Calculated properties

3C-silicon carbide (space group F-43m, no. 216), O atom occupying a C lattice site (O(C)), in its lowest form at each charge by DFT-HSE06 (remark: not checked against measurements) -> minimum principal component of the elastic dipole tensor for q = 0 (positive = expansive) -3.3 eV, intermediate eigenvalue of the elastic dipole tensor in charge state 0 (positive for lattice expansion) -3.3 eV, elastic dipole tensor, max. principal value (q = 0, > 0 for expansion) 8.7 eV
the gas-phase dissociation Zr(NH2)2⁻ → Zr(NH2)⁻ + NH2 by ωB97M-V//ωB97X-D3(BJ) (remark: not checked against measurements) -> dissociation energy D_0 4.30 eV